With rev-vdW-DF2, we obtain for the reaction Al(N(CH3)2)* → Al* + N(CH3)2* on Al/Rh-terminated RhAl(110) precovered with 5.9 P per nm² (1.01 nm² cell) (remark: the barrier may be too high, as the path starts above the reactants' lowest state; the surface itself rearranges) a length of the breaking Al-N bond in the transition state of 3.28 Å, an absolute value of the transition-state imaginary frequency, frozen slab of 14 cm^-1, a net Bader charge on the adsorbate in the activated complex of 1.11 e and a zero-point energy contribution to the forward activation barrier of -0.04 eV.